vacuum-separated Hf₀.₅Zr₀.₅O₂ (110) slab containing 3 cation planes and constructed from the nonpolar orthorhombic structure (space group Pbcn), indices based on a 5.0 × 5.7 × 5.2 Å unit cell, layered Hf/Zr ordering, bare surfaces / r2SCAN+rVV10 (remark: not checked against measurements) / in-plane surface stress τ in the direction of the 5.21 Å cell vector (positive in tension) -3.17 N/m / surface stress τ transverse to the 5.21 Å unit-cell edge (τ > 0 tensile) -0.49 N/m / magnitude of the shear component of the surface stress along the 5.21 Å axis 0.35 N/m